Calculated properties

Bi1 Rb1 S2 in R-3m, no. 166 was studied in r²SCAN, where its formation energy equals -0.91 eV per atom. ordered Cs<sub>2</sub>Te<sub>1.5</sub>S<sub>1.5</sub> in P2<sub>1</sub>, no. 4 was studied in r2SCAN+rVV10, where its formation energy equals -1.00 eV per atom. Within r2SCAN+rVV10, B-niobium pentoxide is found to have a formation energy of -2.94 eV per atom. As measured, Nb2O5 (phase not stated) has a formation enthalpy of -1945.4 kJ/mol, or -2.8805 eV/atom. Ge1 In2 Te1 in I-42d, no. 122 was studied in HSE06+D3, where its formation energy equals -0.15 eV per atom. Within r2SCAN+D4, Li2YAg2Te4 in P-3m1 is found to have a formation energy of -0.87 eV per atom. Within r2SCAN+rVV10, Ba2 Ni1 O5 Ti1 in P4/mmm, no. 123 is found to have a formation energy of -2.83 eV per atom. Within r²SCAN, Hf1 O5 Y2 in Cmcm, no. 63 is found to have a formation energy of -3.82 eV per atom. zircon-type scandium phosphate in I4<sub>1</sub>/amd, no. 141 was studied in HSE06, where its formation energy equals -3.06 eV per atom.